DFT results

| compound | space group | method | remark | result |
|---|---|---|---|---|
| Ba4SiGeTe4Se4 | No. 6 | MACE-MPA-0 (machine-learned potential) | without LO-TO splitting | highest optical phonon frequency at Γ 398 cm-1 |
| Al2AsSb | Pmm2 | M06-SX | - | calculated smallest valence-to-conduction band gap at the same k-point 1.206 eV |